{"compound": "MgSi", "space_group": "P2₁/m, no. 11", "method": "r2SCAN", "formation energy [eV/atom]": -0.02}